GGA-PBEsol run on SiO₂(101) (α-cristobalite, 4.9 single silanols/nm²), band of the rock of CH3 bonded to N (the 4th highest in wavenumber of 4 such; 3 modes per cell) at the reacting site after the step Hf-O-H* + SiH(NMe2)3 → Hf-O-SiH(NMe2)2* + HNMe2 (earlier: HfCl4 binds at O-H and loses Cl as HCl, then H2O replaces the grafted group's Cl with OH, releasing HCl (three times)), in-plane cell area of 1.6 nm² (remark: not checked against measurements; the product may have lower forms) finished: IR band intensity per simulation cell (electric field along the surface normal) = 4.8 km/mol